{"compound": "chalcopyrite AlAgTe2", "system": "phosphorus replacing aluminum, substituted fraction x = 1/8", "method": "HSE06", "ΔE_sub [eV]": 3.14}
{"compound": "SnAlV6", "space_group": "Pm-3", "system": "indium replacing aluminum, substituted fraction x = 1/4", "method": "r2SCAN", "ΔE_sub [eV]": 0.74}
{"compound": "Hf5NbIn2", "space_group": "C2/m", "system": "Mg substituting for In, 1 in 8", "method": "SevenNet-0 (machine-learned potential)", "remark": "doubtful: it relaxed to a cell whose proportions differ from the given one's by over 8%", "ΔE_sub [eV]": 0.48}
{"compound": "hexagonal ZnSe", "system": "rhenium replacing zinc, substituted fraction x = 1/24", "method": "PBEsol", "ΔE_sub [eV]": 5.16}
{"compound": "SnGe6", "space_group": "P-1", "system": "Al substituting for Sn, 1 in 4", "method": "HSE06", "remark": "doubtful: it includes the strain energy of another functional's geometry", "ΔE_sub [eV]": 0.05}
{"compound": "Al5PSb4", "space_group": "Cm", "system": "Ge substituting for P, 1 in 5", "method": "r2SCAN+rVV10", "remark": "doubtful", "ΔE_sub [eV]": 1.68}
{"compound": "ordered Ta0.25Nb0.75Fe2", "space_group": "R3m", "system": "aluminum replacing iron (site 2 of 4), substituted fraction x = 1/32", "method": "r2SCAN", "ΔE_sub [eV]": -0.80}
{"compound": "CoTi4Zr", "space_group": "P4/mmm", "system": "tungsten replacing zirconium, substituted fraction x = 1/4", "method": "MACE-MPA-0 (machine-learned potential)", "ΔE_sub [eV]": 0.74}
{"compound": "Sc2RuCo", "space_group": "P4/mmm", "system": "Pd substituting for Co, 1 in 8", "method": "MACE-MPA-0 (machine-learned potential)", "ΔE_sub [eV]": -1.29}
{"compound": "C15 Co2Ti", "space_group": "Fd-3m", "system": "iridium replacing cobalt, substituted fraction x = 1/16", "method": "AM05", "remark": "doubtful: it includes the strain energy of another functional's geometry", "ΔE_sub [eV]": -0.35}
{"compound": "rhombohedral Sb", "space_group": "R-3m", "system": "Zr substituting for Sb, 1 in 54", "method": "PBEsol", "ΔE_sub [eV]": 0.33}
{"compound": "rock-salt PbSe", "system": "tantalum replacing lead, substituted fraction x = 1/16", "method": "r2SCAN+rVV10", "remark": "doubtful", "ΔE_sub [eV]": 2.31}
{"compound": "BiInRh", "space_group": "F-43m", "system": "iridium replacing rhodium, substituted fraction x = 1/8", "method": "HSE06", "ΔE_sub [eV]": 0.71}
{"compound": "ordered In0.375Ga0.625P", "space_group": "Fmm2", "system": "zinc replacing gallium (site 1 of 4), substituted fraction x = 1/10", "method": "HSE06", "remark": "doubtful: it includes the strain energy of another functional's geometry", "ΔE_sub [eV]": 1.29}
{"compound": "Ti3AuC", "space_group": "Pm-3m", "system": "O substituting for C, 1 in 8", "method": "MS-B86bl", "remark": "doubtful: it includes the strain energy of another functional's geometry", "ΔE_sub [eV]": -3.15}
{"compound": "GaSr3Sb3", "space_group": "P21/c", "system": "cadmium replacing gallium (site 1 of 2), substituted fraction x = 1/8", "method": "BLYP", "remark": "doubtful: it includes the strain energy of another functional's geometry", "ΔE_sub [eV]": 0.14}